SCAN+rVV10 run on Tl2ReCl2Br4(110) surface in C2/m, monoclinic, 11.5 Å film (remark: not the ground state) finished: electron affinity (EA) = 4.67 eV
r²SCAN+SOC run on BaSiSe3(001) surface in C2/m, monoclinic, 10.7 Å film (remark: doubtful: it includes the strain energy of another functional's geometry) finished: surface energy σ = 0.16 J/m^2